Computed values

When Pt2Si3 (platinum silicide) [P63/mmc] is calculated with LDA, the density of states within about 0.2 eV of the Fermi level is 0.317 states/eV per atom.
We ran PBE on Ga4PAs2Sb [P-42m] and found that its computed band gap is 0.00 eV.
We ran r²SCAN on the (110) surface of rutile GeO2 [P42/mnm] (12.7 Å film) and found that its computed band gap is 1.83 eV. Experimentally, bulk GeO2 (rutile, P42/mnm) has a band gap of 4.68 eV.
We ran PBE on the (010) face of CuGaSSe [Cc] (film 3.8 angstroms in thickness) (remark: doubtful: it includes the strain energy of another functional's geometry) and found that its surface energy is 0.26 J/m2.
We ran r²SCAN+rVV10 on a sheet of NiPtO4 [P2/m] (2 layers) and found that its ionization energy is 7.70 eV.
We ran PBE on a Li substitutional on Cd (LiCd) in defect chalcopyrite CdAl2Te4 [I-4] (substituted fraction x = 1/5) and found that its lattice constant a is 6.258 Å, its lattice constant c is 11.88 Å, its mean distance from the doped site to its 4 nearest neighbours is 2.774 Å and its change in volume per atom is -1.039 %.
We ran PBE on LaNi2Si (lanthanum nickel silicide) [R-3m] and found that its density of states within about 0.2 eV of the Fermi level is 0.722 states/eV per atom and its mean Fermi velocity is 4.256 10⁵ m/s.
We ran RPBE on a neutral Nb-site vacancy (VNb) in δ′-niobium(III) nitride [P63/mmc] (N-rich limit, 36-atom supercell) (remark: doubtful: it includes the strain energy of another functional's geometry) and found that its formation energy is -0.63 eV.
When a neutral Se-site vacancy (VSe) (site 2 of 3) in NbMoSe3Te [P3m1] (24-site supercell, all Δμ = 0 relative to the elemental phases) is calculated with rev-vdW-DF2, the formation energy is 2.54 eV.
When a Bi substitutional on Cd (BiCd) in thiogallate-type cadmium aluminum selenide (substituted fraction x = 1/5) is calculated with r²SCAN, the net spin moment of the cell is 0.998 μB and the largest spin moment on one atom is 0.321 μB.
We ran PBEsol on the (110) face of YScN2 (yttrium scandium nitride) [P4/mmm] (film 9.4 angstroms in thickness) and found that its mean distance to the nearest neighbour is 2.232 Å, its distance between the film's outermost nuclei is 7.131 Å and its shortest distance between two atoms is 2.119 Å.
We ran MACE-MPA-0 (machine-learned potential) on the (11-20) surface of Al2PSb [R3m] (10.3 Å film) and found that its surface energy is 0.51 J/m2.
When the (110) face of intermetallic Hf2RuNi [Fm-3m] (film 6.8 angstroms in thickness) is calculated with PBE, the surface energy is 1.75 J/m2.
When the (001) face of delta′-dititanium nitride (film 11.0 angstroms in thickness) is calculated with PBE, the density of states within about 0.2 eV of the Fermi level is 0.607 states/eV per atom.
When a 2D sheet of platinum disulphide [P-3m1] (3L) is calculated with r²SCAN, the electron affinity is 4.91 eV.
We ran r²SCAN on a neutral N-site vacancy (VN) (next to 2 Mo and 4 W) in ordered W0.5Mo0.5N [Pmm2] (32-site supercell, all Δμ = 0 relative to the elemental phases) (remark: doubtful: it includes the strain energy of another functional's geometry) and found that its formation energy is 0.02 eV.